InAl₃N₄ in P3m1, #156 by RPBE → hole mass (harmonic mean over directions) 0.703 m_e